Computed values

crystal, symmetry, theory, result
B20 RhSi, No. 198, DFT-r2SCAN, absorptive part of the interband relative permittivity at 3 eV 17; absorptive part of the interband relative permittivity at 5 eV 13
AuAs₂Te, No. 10, DFT-r2SCAN, absorptive part of the interband relative permittivity at 0.5 eV 78; absorptive part of the interband relative permittivity at 0.75 eV 56; absorptive part of the interband relative permittivity at 1 eV 41; absorptive part of the interband relative permittivity at 1.25 eV 36; absorptive part of the interband relative permittivity at 1.5 eV 29; absorptive part of the interband relative permittivity at 2 eV 15
Ta₂Rh₂Au, No. 127, DFT-r2SCAN, absorptive part of the interband relative permittivity at 0.5 eV 67; absorptive part of the interband relative permittivity at 0.75 eV 43; absorptive part of the interband relative permittivity at 1 eV 35; absorptive part of the interband relative permittivity at 1.25 eV 29; absorptive part of the interband relative permittivity at 1.5 eV 26; absorptive part of the interband relative permittivity at 2 eV 18
MnRhCuGa, No. 216, DFT-r2SCAN, absorptive part of the interband relative permittivity at 3 eV 15; absorptive part of the interband relative permittivity at 5 eV 8.6
HfCrAl6, P4/mmm, DFT-r2SCAN, absorptive part of the interband relative permittivity at 3 eV 20; absorptive part of the interband relative permittivity at 5 eV 12
Pd2ZnIn2, P-3m1, DFT-r2SCAN, absorptive part of the interband relative permittivity at 3 eV 14; absorptive part of the interband relative permittivity at 5 eV 5.8
La₂Rh₃PtGe₄, No. 115, DFT-r2SCAN, absorptive part of the interband relative permittivity at 0.5 eV 62; absorptive part of the interband relative permittivity at 0.75 eV 54; absorptive part of the interband relative permittivity at 1 eV 43; absorptive part of the interband relative permittivity at 1.25 eV 28; absorptive part of the interband relative permittivity at 1.5 eV 20; absorptive part of the interband relative permittivity at 2 eV 11
Nb₂ZnIn, No. 123, DFT-r2SCAN, absorptive part of the interband relative permittivity at 0.5 eV 45; absorptive part of the interband relative permittivity at 0.75 eV 51; absorptive part of the interband relative permittivity at 1 eV 29; absorptive part of the interband relative permittivity at 1.25 eV 21; absorptive part of the interband relative permittivity at 1.5 eV 19; absorptive part of the interband relative permittivity at 2 eV 18
CaCr₂P₂, No. 139, DFT-r2SCAN, absorptive part of the interband relative permittivity at 3 eV 9.7; absorptive part of the interband relative permittivity at 5 eV 11
SrLaCu10, Pmmm, DFT-r2SCAN, absorptive part of the interband relative permittivity at 3 eV 9.5; absorptive part of the interband relative permittivity at 5 eV 6.4
Hf2GeSb, R3m, DFT-r2SCAN, absorptive part of the interband relative permittivity at 0.5 eV 16; absorptive part of the interband relative permittivity at 0.75 eV 10; absorptive part of the interband relative permittivity at 1 eV 16; absorptive part of the interband relative permittivity at 1.25 eV 19; absorptive part of the interband relative permittivity at 1.5 eV 19; absorptive part of the interband relative permittivity at 2 eV 17
YZr₄Ru₅, No. 123, DFT-r2SCAN, absorptive part of the interband relative permittivity at 0.5 eV 25; absorptive part of the interband relative permittivity at 0.75 eV 28; absorptive part of the interband relative permittivity at 1 eV 25; absorptive part of the interband relative permittivity at 1.25 eV 26; absorptive part of the interband relative permittivity at 1.5 eV 30; absorptive part of the interband relative permittivity at 2 eV 21